Sr2CuZn (#160), uniaxial strain ∥ [11-20]: +3.6% / PBEsol / N(E) within ~0.2 eV of EF 0.679 states/eV per atom / mean magnitude of the group velocity on the Fermi surface 4.811 10⁵ m/s / strain energy 3.493 meV/atom / uniaxial stress (tension positive) 1.085 GPa
Ti2W3 (#166) / LDA / N(E) within ~0.2 eV of EF 1.105 states/eV per atom
CaZr2Ag2 (#139) / r2SCAN+SOC / N(E) within ~0.2 eV of EF 1.039 states/eV per atom
TaAgNiCu (I-4m2) / PBEsol / N(E) within ~0.2 eV of EF 1.020 states/eV per atom / mean magnitude of the group velocity on the Fermi surface 1.872 10⁵ m/s / direction-averaged ωp 3.050 eV / Drude plasma frequency for light polarized in the basal plane 3.245 eV / c-axis unscreened plasma energy 2.616 eV / bulk resistivity × MFP, directional mean 13.98 10⁻¹⁶ Ω m²
Zn4AuCu (#123), at the lattice parameters of Pd4AuCu / PBEsol / N(E) within ~0.2 eV of EF 0.228 states/eV per atom / direction-averaged ωp 8.630 eV / Drude plasma frequency for light polarized in the basal plane 8.711 eV / c-axis unscreened plasma energy 8.465 eV / bulk resistivity × MFP, directional mean 8.951 10⁻¹⁶ Ω m² / resistivity–mean free path product in the basal plane 8.670 10⁻¹⁶ Ω m²
CaAg2Ga3 (P6/mmm), on the lattice of CaPd2Ga3 / HSE06 (remark: doubtful: the k-mesh, or the interpolation on it, may be too coarse) / N(E) within ~0.2 eV of EF 0.244 states/eV per atom
Fe4Ga3Ge (#123) / PBEsol / N(E) within ~0.2 eV of EF 0.988 states/eV per atom / electron spin polarization in an energy window around EF -53.57 % / isotropic shear modulus μ (Hill approximation) 94.04 GPa / E_VRH 243.9 GPa / C11 292.0 GPa / C12 156.9 GPa
Pd3FeZn2 (#123), at the lattice parameters of Pd3FeCu2 / PBEsol / N(E) within ~0.2 eV of EF 0.783 states/eV per atom / electron spin polarization in an energy window around EF -63.25 % / maximum spin magnetic moment on a single atom 3.059 μ_B
MnNiIrSn (#47) / LDA / N(E) within ~0.2 eV of EF 0.645 states/eV per atom / mean magnitude of the group velocity on the Fermi surface 2.795 10⁵ m/s / electron spin polarization in an energy window around EF -34.08 % / maximum spin magnetic moment on a single atom 3.202 μ_B
TiTaCu (#129), at the lattice parameters of TiWCu / HISS+SOC / N(E) within ~0.2 eV of EF 0.701 states/eV per atom
MgHfPtZn (F-43m), -0.75% biaxial strain in the (001) plane / r2SCAN / N(E) within ~0.2 eV of EF 0.421 states/eV per atom / mean magnitude of the group velocity on the Fermi surface 4.515 10⁵ m/s / strain energy 0.526 meV/atom / mean in-plane stress σ∥ (positive = tensile) -0.744 GPa
ScPt2Ga4 (#166) / HSE12s / N(E) within ~0.2 eV of EF 0.168 states/eV per atom
blue gold (AuIn2), uniaxial strain ∥ [110]: +0.75% / HSE06 / N(E) within ~0.2 eV of EF 0.306 states/eV per atom / mean magnitude of the group velocity on the Fermi surface 13.81 10⁵ m/s / strain energy 0.320 meV/atom / uniaxial stress (tension positive) 0.403 GPa
ZrNi3B (#221) / LDA / N(E) within ~0.2 eV of EF 0.909 states/eV per atom
VB (I41/amd) / PBEsol / N(E) within ~0.2 eV of EF 0.335 states/eV per atom / total energy with respect to the Cmcm structure 9.59 meV/atom
Ca2AuMg (P4/mmm), on the lattice of Ca2AuAg / HSE06 / N(E) within ~0.2 eV of EF 0.737 states/eV per atom / mean magnitude of the group velocity on the Fermi surface 5.242 10⁵ m/s
BaAgIn2Ge (Imm2) / optB86b-vdW / N(E) within ~0.2 eV of EF 0.255 states/eV per atom
TaZnAl2 (I-4m2) / HSE06 / N(E) within ~0.2 eV of EF 0.262 states/eV per atom / mean magnitude of the group velocity on the Fermi surface 6.962 10⁵ m/s / isotropic shear modulus μ (Hill approximation) 91.65 GPa / E_VRH 223.8 GPa / C11 215.0 GPa / C12 137.0 GPa
NbAlN2 (#156) / rVV10 / N(E) within ~0.2 eV of EF 0.492 states/eV per atom / mean magnitude of the group velocity on the Fermi surface 2.871 10⁵ m/s
Zr4CN (#65) / HSEsol / N(E) within ~0.2 eV of EF 0.434 states/eV per atom
Ba2Cu2In (#71), at the lattice parameters of Ba2Ag2In / LDA / N(E) within ~0.2 eV of EF 0.734 states/eV per atom
VMoS4 (Amm2), on the lattice of WMoS4 / r2SCAN+D3(BJ) / N(E) within ~0.2 eV of EF 0.461 states/eV per atom
Ga2B2NAs3 (#8) / HSE06 / N(E) within ~0.2 eV of EF 0.058 states/eV per atom
TiTa2Cr (P4/mmm) / MS0 / N(E) within ~0.2 eV of EF 1.250 states/eV per atom / mean magnitude of the group velocity on the Fermi surface 3.624 10⁵ m/s